Computed values

HSE12 run on NaCl-type MgSe finished: calculated minimum direct band gap = 3.871 eV; vs observed: MgSe (zinc blende, F-43m): band gap 4.05 eV (300 K)
HSE12 run on orthorhombic TiSrSi2O7 in Cmcm finished: calculated minimum direct band gap = 6.407 eV
vdW-DF-cx run on Ca3STe2 in P-3m1 finished: calculated minimum direct band gap = 2.304 eV
DD-r2SCANH run on monoclinic Ti2HfGeO8 in P2/m finished: calculated minimum direct band gap = 3.711 eV